Simulation summary

Task: estimate the PBE result for PtGe2(100) (Pnnm, no. 58) (5.8 Å film).
Answer: vacuum work function 4.49 eV

Experimentally, ZrN (Fm-3m) has a work function of 3.9 eV.
Q: What does PBE give for cubic ZrN(001) (13.8 Å film)?
A: The vacuum work function is 2.35 eV.

Q: What does PBE give for a Ta atom occupying a Ge lattice site (Ta(Ge)) (next to 2 S and 4 Se) in a sheet of GeSSe (1 in 16)?
A: The vacuum work function is 5.66 eV.

Q: What does PBEsol give for Al3N2As(11-20) (P3m1, no. 156) (9.8 Å film)?
A: The vacuum work function is 3.92 eV.

Task: estimate the PBEsol result for Ru2NbTa(110) (P4/mmm, no. 123) (8.6 Å film).
Answer: vacuum work function 4.74 eV

Task: estimate the PBE+D3(BJ) result for a 2D sheet of WNbSe3S (Cm, no. 8) (2 layers).
Answer: vacuum work function 5.52 eV

Q: What does vdW-DF-cx give for the (100) surface of BaNiS2 (P4/nmm) (10.8 Å film)?
A: The vacuum work function is 4.02 eV.

Q: What does PBEsol give for TiZrSi2(100) (Pmn21, no. 31) (5.5 Å film)?
A: The vacuum work function is 3.92 eV.

Q: What does r2SCAN give for W2Ti(100) (C2/m, no. 12) (11.8 Å film)?
A: The vacuum work function is 3.75 eV.

Q: What does PBE give for a 2D sheet of ZrHfSe2Te2?
A: The vacuum work function is 4.83 eV.

Q: What does PBEsol give for a thin (100)-oriented layer of Ni2GeSi (about 9 Å thick)?
A: The vacuum work function is 4.74 eV.

Task: estimate the PBE result for Ba2Ge(010) (Pnma, no. 62) (5.5 Å film).
Answer: vacuum work function 2.04 eV